Computed values

GaAlAs2 (P-4m2) with Si on 6.25% of the Al sites (6.8×10²⁰ cm⁻³), ordered alloy, periodic array of neutral dopants, at the undoped r2SCAN lattice, no spin-orbit coupling by HSE06 on r2SCAN geometries (remark: this method missed its lab check; the sampled k-points may miss some valleys) → Fermi level relative to the valence band maximum 2.182 eV, increase in the optical gap ΔEg,opt 0.315 eV, optical effective mass of the conduction electrons 0.329 m_0, unscreened plasma energy ħω_p 1.69 eV
InSb:Si (F-43m, N_Si = 9.0×10²⁰ cm⁻³, 6.25% of In sites), periodic array of neutral dopants, at the undoped r2SCAN+rVV10 lattice, no spin-orbit coupling by LAK on r2SCAN geometries (remark: the same calculation in HSE06 missed its lab check; the Fermi level is uncertain; the sampled k-points may miss some valleys) → Fermi level relative to the valence band maximum 1.175 eV, increase in the optical gap ΔEg,opt 0.900 eV